Simulation summary

Ag2 Al1 Ba1 Te4 [I-42m] by r²SCAN+rVV10 -> zz component of the Al electric-field-gradient tensor in its principal axis system 0.51 ×10²¹ V/m², asymmetry parameter η of the Al EFG tensor 0.00, Al quadrupolar coupling constant CQ (absolute value) 1.79 MHz, frequency of the uppermost Al NQR line 0.537 MHz, zz component of the Te electric-field-gradient tensor in its principal axis system -32.0 ×10²¹ V/m², asymmetry parameter η of the Te EFG tensor 0.45